First-principles data

- HfTiN (#65), (010) slab, t_film = 14.9 Å: rev-vdW-DF2 mean density of states in a window of roughly ±0.2 eV centred on EF 0.755 states/eV per atom
- Au2CuSn3 (#164), (10-10) slab, t_film = 11.1 Å: GGA-PBEsol work function 4.38 eV
- rock-salt zinc oxide (#225), (110) slab, t_film = 12.1 Å: r²SCAN ionization energy 5.28 eV [experiment: ZnO (P63mc): ionisation energy 7.82 eV (photothreshold)]
- SnGe3F8 (#5): GGA-PBEsol heat of formation -2.13 eV atom⁻¹
- TaNbCP (#187): DFT-LDA (remark: doubtful: it includes the strain energy of another functional's geometry) heat of formation -0.09 eV atom⁻¹
- hafnium nitride (#194), (10-10) slab, t_film = 10.8 Å: GGA-PBEsol mean NN distance 2.212 Å, film thickness t from the outermost nuclear positions 9.507 Å, minimum distance between any two atoms 2.167 Å
- SrLaI4 (C2/c), (001) surface, 12.4 Å film: GGA-PBE mean NN distance 3.279 Å, film thickness t from the outermost nuclear positions 11.20 Å, minimum distance between any two atoms 3.164 Å
- tetragonal SrHfO3 (I4/mcm), (100) surface, 5.7 Å film: GGA-PBE electron affinity χ 0.89 eV